Q: What does r2SCAN+U give for BiCu31O48 (R3) (remark: the magnetic order is undecided)?
A: The maximum on-site magnetic moment is 0.89 μB, the magnetisation μ_0M is 0.00 T, the absolute spin polarisation at the Fermi level is 99 % and the lowest energy among non-FM spin configurations, referenced to FM is -49 meV per magnetic atom.

Q: What does r2SCAN give for Sr3PtHfSnO9 (P21/c)?
A: The G is 83 GPa and the tensile modulus is 214 GPa.

Q: What does r2SCAN+rVV10 give for the (001) surface of Ca3Co8GaGe7KSr (I4mm)?
A: The surface energy is 0.25 J m-2.

Task: estimate the r2SCAN result for the (100) surface of alpha-Li2O5Te2.
Answer: surface energy 0.08 J m-2

Task: estimate the r2SCAN result for Cs3Se14Sn4Y15 (P-1).
Answer: magnetic moment per atom 0.00 μB per atom

Task: estimate the r2SCAN result for the (021) surface of La23TcO25(O2)11F (Pm) (remark: may be polar).
Answer: surface energy 0.69 J m-2

Task: estimate the r2SCAN+rVV10 result for MgRhSb (Pnma).
Answer: G 31 GPa and tensile modulus 85 GPa

Task: estimate the r2SCAN result for the (114) surface of BGeNi4 (Pnma) (spin polarisation off).
Answer: E_vac − E_F 5.02 eV

Q: What does r2SCAN give for Ir3NiSi2 (P-4m2)?
A: The density ρ is 13.50 g/cm^3, the energy relative to competing phases is 34 meV/atom, the cohesive energy (E_coh) is 6.43 eV atom⁻¹ and the electronic density of states at the Fermi level N(E_F) is 0.54 per eV per atom.

Q: What does r2SCAN+D4 give for the (10-13) surface of CdTe3 (P-3m1) (remark: perhaps lowered by a distortion)?
A: The surface energy is 0.04 J m-2.

Q: What does r2SCAN+rVV10 give for Cl40La7Tl16U (Cm)?
A: The density ρ is 5.43 g/cm^3, the energy relative to competing phases is 0 meV/atom and the cohesive energy (E_coh) is 4.00 eV atom⁻¹.

Q: What does B3LYP give for ordered CdSiAs1.5P0.5 (C2)?
A: The magnetic moment per atom is 0.00 μB per atom.

Task: estimate the HSE06, as a correction to r2SCAN+rVV10 result for the (10-13) surface of BiRbSe2 (P6_3/mmc) (remark: about 0.7 eV more on a face of like energy).
Answer: HSE06 ionization potential of the most stable surface 4.76 eV and HSE06 electron affinity 3.09 eV

Task: estimate the PBEsol result for Si3Y5 (I4/mcm).
Answer: magnetic moment per atom 0.00 μB per atom

Task: estimate the r2SCAN result for the (116) surface of NbNi2Si2 (I4/mmm) (no spin).
Answer: E_vac − E_F 4.61 eV

Q: What does r2SCAN give for HgO6Sr2Te (P2_1/c)?
A: The V/N is 14.4 Å^3/atom.